First-principles data

compound & symmetry & system & functional & defect formation energy [eV] \\
\hline
Ga2AsSb & P3m1, trigonal & neutral Cu interstitial, 36-atom cell, from the pure elements & PBEsol & 1.39 \\